First-principles data

Q: What does r2SCAN+rVV10 on rescaled r2SCAN geometries give for migration of the boron interstitial in IrO<sub>2</sub> (P4<sub>2</sub>/mnm, no. 136) (remark: not checked against measurements)?
A: The diffusion barrier along [001] without ZPE correction is 1.56 eV and the migration energy E<sub>m</sub> along [001] including r2SCAN ZPE is 1.52 eV.